crystal; space group; case; method; remark; result; expt.
Zr2TiNb3N6; P3m1; neutral N vacancy (site 1 of 6), 48-atom cell, from the pure elements; r²SCAN+SOC; -; defect formation enthalpy ΔH_f 3.34 eV; -
VPt3Zn2; P4/mmm; (110) surface, 7.8 Å film; DFT (PBEsol); -; calculated band gap 0.00 eV; -
cubic NiAlGe; F4̄3m, cubic; (110) surface, 7.9 Å thick film; HSE06 hybrid DFT; doubtful: it includes the strain energy of another functional's geometry; E_surf 1.57 J/m²; -
tetradymite-type Bi2Te2Se; R-3m; Zr substituting for Bi, 1 in 14; HSE06+D3(BJ); doubtful: the k-mesh, or the interpolation on it, may be too coarse; calculated largest gap near E_F 0.951 eV; Bi2Te2Se (R-3m): band gap = 0.3 eV (n-type)
tetragonal Ti₂In₃; P4/m, tetragonal; zirconium substitutional on titanium, substituted fraction x = 1/12; WC; -; density of states within about 0.4 eV of the Fermi energy 0.683 states/eV per atom; -
MgScAu4Zn2; R-3m; neutral Au-on-Zn antisite, 32-atom cell, from the pure elements; optB88-vdW; doubtful: it includes the strain energy of another functional's geometry; defect formation enthalpy ΔH_f 0.16 eV; -
hexagonal SnAs; P6₃/mmc, hexagonal; (101̄0) surface, 3.4 Å thick film; PET-OMAD-S (machine-learned potential); -; E_surf 0.55 J/m²; -
YRuO4; P21/c; -; optB88-vdW; -; density of states within about 0.4 eV of the Fermi energy 0.580 states/eV per atom; -
rhombohedral MgHgS₂; R3̄m, rhombohedral; -; r2SCAN meta-GGA; -; "calculated largest gap near E_F 1.873 eV; calculated electronic gap between occupied and empty levels 1.873 eV"; -
cubic Nb; Fd3̄m, cubic; (111) surface, 6.6 Å thick film; vdW-DF2; -; WF 4.70 eV; Nb (Im-3m): work function = 4.37 eV (single crystal, (111) face, recommended from several methods)
hexagonal LiSrP; P6₃/mmc, hexagonal; (112̄0) surface, 8.7 Å thick film; r2SCAN meta-GGA; -; E_surf 0.93 J/m²; -
monoclinic Mg₂HfO₄; C2/m, monoclinic; (100) surface, 5.3 Å thick film; HSE06 hybrid DFT; -; CBM depth below vacuum 1.61 eV; -